## Ca<sub>2</sub>LaTaO<sub>6</sub> in #148, molybdenum-for-tantalum substitution, 1 out of 7
optB88-vdW results
total spin moment m<sub>s</sub> of the cell: 1 μ_B
largest on-site spin moment: 0.655 μ_B